First-principles data

* Au5Zn2Ga2 [C2/m], (100) surface, 13.8 Å film: HSE06 hybrid DFT density of states within about 0.2 eV of the Fermi energy 0.269 states/eV per atom
* CrCo<sub>3</sub> [P4/mmm, No. 123], Zn atom occupying a Co lattice site (Zn<sub>Co</sub>) (next to 8 Co and 4 Cr), substituted fraction x = 1/24: MACE-MPA-0 (machine-learned potential) energy of substitution 0.4 eV
* BaAu<sub>3</sub>Ge [C2/m, No. 12], Al atom occupying a Ge lattice site (Al<sub>Ge</sub>), substituted fraction x = 1/6: WC (remark: doubtful: it includes the strain energy of another functional's geometry) energy of substitution -0.4 eV
* chalcopyrite CdSiAs2 [I-42d], Mn substituting for Si, 25% Mn: DFT-LDA total spin moment m<sub>s</sub> of the cell 3 Bohr magnetons, largest local spin magnetic moment μ<sub>spin</sub> 3.057 Bohr magnetons
* MoCuAl<sub>10</sub> [P-1, No. 2], neutral Al vacancy defect (Vac<sub>Al</sub>) (next to 10 Al, 1 Cu and 1 Mo), calculated in a cell of 36 atoms: r²SCAN+SOC density of states within about 0.4 eV of the Fermi energy 0.443 states/eV per atom
* La<sub>4</sub>Sb<sub>3</sub>Bi [I4/mmm, No. 139], Te atom occupying a Sb lattice site (Te<sub>Sb</sub>) (site 2 of 2), substituted fraction x = 1/12: WC density of states within about 0.4 eV of the Fermi energy 0.204 states/eV per atom
* SrCuO4 [P-1]: DFT (PBEsol) (remark: doubtful: it relaxed to a cell whose proportions differ from the given one's by over 8%) volume per atom 13 Å^3/atom
* Ti<sub>2</sub>MoC<sub>2</sub>Si [P-6m2, No. 187], B atom occupying a C lattice site (B<sub>C</sub>) (next to 3 Mo and 3 Ti), substituted fraction x = 1/16: r2SCAN meta-GGA (remark: doubtful: the cells may differ in a second way, such as a distortion that only some of them made, so their differences needn't come from the stated change) density of states within about 0.4 eV of the Fermi energy 0.379 states/eV per atom
* CoAlSi [P2<sub>1</sub>/m, No. 11], Pd atom occupying a Co lattice site (Pd<sub>Co</sub>), substituted fraction x = 1/12: r2SCAN meta-GGA energy of substitution 0.3 eV
* Sr<sub>6</sub>SiSn<sub>2</sub> [P-62m, No. 189]: DFT (PBEsol) lowest q = 0 optical phonon frequency ν<sub>opt</sub> (minus sign if imaginary) 55.42 1/cm
* TiMn<sub>2</sub>S<sub>6</sub> [P-3m1, No. 164], neutral S vacancy defect (Vac<sub>S</sub>) (site 2 of 3), calculated in a cell of 36 atoms: PBEsol+DMFT largest screened d-shell local moment in the paramagnetic phase 3.607 Bohr magnetons, max. instantaneous d moment 3.788 Bohr magnetons
* Li3ScB2O6 [P21/c]: r2SCAN meta-GGA cell length a 4.764 Å, b-axis lattice constant 5.927 Å, c lattice constant 9.383 Å